Computed values

RPBE//r2SCAN+rVV10 gives the etch step (*O)3Si(OH) + H3PO4(g) → (*O)2Si(OH)(OPO(OH)2) + *OH (H3PO4 breaking the Si-O back bond) on OH-terminated amorphous SiO<sub>2</sub> (4.1 OH nm⁻²) (reaction site: Si, initial bonds to O: 1.59, 1.62, 1.64 and 1.65 Å, bond broken: 1.65 Å, cell area: 1.45 nm²) (remark: r2SCAN+rVV10 missed its lab check on barriers; a higher saddle may lie on the way; one patch of a glass that a learned potential made; one site of one small amorphous model; the surface is metastable, as it has a lower form) an activation barrier (from the adsorbed state) of 0.92 eV, a transition-state energy (relative to the separated reactants) of 0.64 eV and a reverse barrier of 1.45 eV.

r2SCAN+rVV10 predicts that the reaction Si-H* + SiMe3Cl → Si-SiMe3* + HCl (ligand exchange on a hydrogen-ended surface) on Si(100)-(2×1) with H-Si-Si-H surface dimers (slab model with a 1.18 nm² lateral cell) (remark: not checked against measurements) has an activation barrier (from the adsorbed state) of 1.85 eV, a transition-state energy (relative to the separated reactants) of 1.56 eV, a reverse barrier (from the adsorbed products) of 0.73 eV and an overall barrier (largest rise from any state to a later one, desorption included) of 1.85 eV.